[rSCAN] Mg4HfZr3Rh4Ga4 (P-43m) (remark: doubtful: the k-mesh, or the interpolation on it, may be too coarse): reflectance at 589 nm = 44.65 %, n at 589 nm = 3.050, imaginary part of the refractive index at 589 nm = 2.374
[HSE06] GaAl3Sb4 (Pmm2), neutral antisite gallium on the aluminum sublattice (Ga_Al) (site 1 of 2), 32-atom simulation cell: theoretical largest energy gap near the Fermi level = 1.368 eV, theoretical E_gap (HOMO-LUMO) = 1.368 eV
[PBEsol] KFeAgF6 (100) (C2), d_slab = 5.9 Å: E_surf = 0.29 J m-2
[optB88-vdW] Nb6RhAu (Pm-3), niobium-site hafnium (Hf_Nb), 1-in-24 replacement (remark: doubtful: it includes the strain energy of another functional's geometry): energy of substitution = -0.40 eV
[HSE06] LaO2 (P-1), (100) surface, 8.8 Å film: theoretical band gap = 0.00 eV
[vdW-DF-cx] cobalt(II) telluride (P4/nmm), cobalt-site gold (Au_Co), 1-in-16 replacement: N(E) within ~0.4 eV of E_F = 1.001 states/eV per atom
[BEEF-vdW] BaAu2AlSn (Cmme), tin-site germanium (Ge_Sn), 1-in-6 replacement: N(E) within ~0.4 eV of E_F = 0.486 states/eV per atom
[WC] SnGe6 (P-1), neutral antisite germanium on the tin sublattice (Ge_Sn), germanium-rich, 28 atoms/cell (remark: doubtful: it includes the strain energy of another functional's geometry): ΔE_f = 0.06 eV
[HSE06] Rb2K2BeAs2 (11-20) (R-3m), d_slab = 5.7 Å: theoretical band gap = 0.90 eV
[PBEsol+DMFT] Zr3Ti3CoSe2 (P31m), neutral Se vacancy, 27-atom cell: long-time d-shell moment in the paramagnet (maximum over sites) = 0.204 Bohr magnetons, highest instantaneous on-site magnetic moment of the d electrons = 1.639 Bohr magnetons
[r2SCAN] silver aluminum telluride (P-4m2): elastic stiffness constant C44 = 21.55 GPa, ν (Hill average) = 0.342, aggregate compressional wave velocity V_P = 3.656 km/s, speed of sound (shear waves, polycrystal) = 1.791 km/s, elastic Debye temperature θ_D = 191.4 K
[r2SCAN+rVV10] CrVMoO7 (P-1), chromium-site manganese (Mn_Cr), 1-in-4 replacement: theoretical largest energy gap near the Fermi level = 1.018 eV, theoretical E_gap (HOMO-LUMO) = 1.018 eV